formula, symmetry, theory, remark, mean electron effective mass [electron masses]
InAl3Sb2As2, "Cm, No. 8", HSE06, -, 0.11
HfTiS4, "C2/c, No. 15", LDA, doubtful: the gap is so narrow that the bands may be inverted, 0.59
ScInTe3, "P21/m, No. 11", r²SCAN+D3(BJ)+SOC, -, 0.55
Cs3KAu2P2, "Pm, No. 6", PBEsol, -, 0.38